{"compound": "Ba(O2)3", "space_group": "C2/c", "method": "DFT-r2SCAN", "occupation n_5p per Ba atom": 6.0, "barium 5p band centre (filled states only, valence band top at zero) [eV]": -11.99, "occupation n_2p per O atom": 4.0, "oxygen 2p band centre (filled states only, valence band top at zero) [eV]": -5.11}
{"compound": "CHf2Zn2", "space_group": "R-3m", "method": "DFT-r2SCAN", "reflectivity (450 nm) [%]": 58, "reflectivity (550 nm) [%]": 64, "reflectivity (633 nm) [%]": 68, "reflectivity (650 nm) [%]": 68}